Calculated properties

ordered CoAlSi0.5Ge0.5 (Imma) by GAM → calculated VBM–CBM gap 0.0 eV
ZrRb2ClI4Br (I4mm) by mBEEF (remark: doubtful) → CBM effective mass 1.61 m_e
ZrBaN2 (I-42d) by PET-OMat-S (machine-learned potential) → θ_D from elastic constants 301.6 K
BaSeBr (Immm), -1.5% uniaxial strain along [010] by GGA-PBEsol → volume 35 Å3/atom
Zn2Mn6CN (Fm-3m) by vdW-DF-C09 (remark: doubtful: it includes the strain energy of another functional's geometry) → excess enthalpy over a mechanical mixture of Pm-3m Mn3ZnC and Pm-3m Mn3ZnN 22.77 meV atom⁻¹
Cu3AsTe2Se2 (C2) by r2SCAN+D3(BJ)-ATM → D(E) averaged from about 0.2 eV below to about 0.2 eV above E_F 0.288 states/eV per atom
PdFe (I41/amd), -0.5% biaxial strain in the (001) plane by OFR2 → D(E) averaged from about 0.2 eV below to about 0.2 eV above E_F 0.928 states/eV per atom, mean Fermi velocity ⟨v_F⟩ 3.063 10⁵ m/s, degree of spin polarisation around E_F -71.47 %, maximum local spin moment 2.986 μB, strain-induced change in total energy 0.661 meV atom⁻¹, average in-plane stress (σ_xx + σ_yy)/2 (tensile > 0) -1.221 GPa; vs experimental value: unstrained PdFe (CuAuI type, P4/mmm): ordered moment 2.85 μB (for Fe)
V3Sb (Pm-3n), on the lattice of V3Ge by r²SCAN → frequency of the lowest Γ-point optical mode (negative values denote imaginary frequencies) 132.7 cm⁻¹
RbOsF6 (R-3) by GGA-PBEsol (remark: without LO-TO splitting) → highest phonon wavenumber at q = 0 (without LO–TO splitting) 665 cm⁻¹
MgZn7O8 (P3m1) by GGA-PBEsol → frequency of the lowest Γ-point optical mode (negative values denote imaginary frequencies) 86.43 cm⁻¹
FeB (Cmcm), +2.25% shear strain between [100] and [001] by CHGNet 0.3.0 (machine-learned potential) → strain-induced change in total energy 0.721 meV atom⁻¹, τ 1.331 GPa
RhLaAsO (P4/nmm) by HISS+SOC → D(E) averaged from about 0.2 eV below to about 0.2 eV above E_F 0.357 states/eV per atom
IrFeSrSe6 (P312) by HSE (remark: doubtful; without LO-TO splitting) → highest phonon wavenumber at q = 0 (without LO–TO splitting) 221 cm⁻¹
NaTlFe2S4 (Cm) by MS0 (remark: not the ground state; doubtful: the cell and its end members may not have kept one structure) → excess enthalpy over a mechanical mixture of C2/m TlFeS2 and C2/m NaFeS2 38.23 meV atom⁻¹
ZnGdPtGe2 (I-4m2) by r²SCAN (remark: without LO-TO splitting) → highest phonon wavenumber at q = 0 (without LO–TO splitting) 270 cm⁻¹
Cu4NbCd (F-43m) by r²SCAN → formation energy from the elements 0.1 eV per atom
SnIn3Au2 (R3m) by HSE → D(E) averaged from about 0.2 eV below to about 0.2 eV above E_F 0.323 states/eV per atom
CaMgBi (I4/mmm) by HSE → elastic tensor component C33 82.89 GPa, elastic tensor component C44 21.84 GPa, Hill-averaged Poisson ratio 0.231, longitudinal sound velocity v_l (polycrystalline) 3.763 km/s, polycrystalline shear wave velocity 2.225 km/s, θ_D from elastic constants 240.8 K
AuPt (P4/nmm), 4 + 4 superlattice by HSE → D(E) averaged from about 0.4 eV below to about 0.4 eV above E_F 0.604 states/eV per atom
AlSb (Pa-3) by GGA-PBEsol → formation energy from the elements 0.0 eV per atom; vs experimental value: AlSb (zincblende, F-43m): formation enthalpy -50.2 kJ/mol (300 K)
AlNiCuHf (P63mc) by GGA-PBEsol → bulk modulus B_0 158 GPa
CdHOBr (P63mc), +3% biaxial strain in the (0001) plane by SevenNet-0+D3(BJ) (machine-learned potential) → strain-induced change in total energy 6.883 meV atom⁻¹, average in-plane stress (σ_xx + σ_yy)/2 (tensile > 0) 2.140 GPa
FeB-type MnB (Pnma) by r2SCAN+rVV10 → D(E) averaged from about 0.2 eV below to about 0.2 eV above E_F 0.213 states/eV per atom, degree of spin polarisation around E_F -20.92 %, maximum local spin moment 2.224 μB
AuPd2Sc (P4/mmm) by GGA-PBEsol → frequency of the lowest Γ-point optical mode (negative values denote imaginary frequencies) 124.1 cm⁻¹, ρ_ab (phonon-limited, 300 K) 15.62 μΩ-cm, ρ_c (phonon-limited, 300 K) 10.55 μΩ-cm, electron-phonon mass enhancement parameter λ 0.113, electron MFP at 300 K 51.95 nm
IrRuMnNb (F-43m) by vdW-DF-cx → net spin moment 1.2 μ_B/atom
InAlPSb (R3m) by r²SCAN → volume 27 Å3/atom
Ni2C (I4/mcm) by r²SCAN → D(E) averaged from about 0.2 eV below to about 0.2 eV above E_F 0.356 states/eV per atom
PoTe3Cl4 (Cm) by rev-vdW-DF2 (remark: doubtful: it includes the strain energy of another functional's geometry) → excess enthalpy over a mechanical mixture of C2/m PoCl and C2/m TeCl 0.897 meV atom⁻¹
Sn2Ru2LaCa (P4mm), +3% biaxial strain in the (001) plane by mBEEF → calculated VBM–CBM gap 0.0 eV
TaNb3Mo4 (Pmmm) by PET-OMat-S (machine-learned potential) → formation energy from the elements -0.1 eV per atom
Zr5CN4 (P-6m2) by r²SCAN → formation energy from the elements -1.3 eV per atom
InCdTlI5Br (P1) by r²SCAN → formation energy from the elements -0.9 eV per atom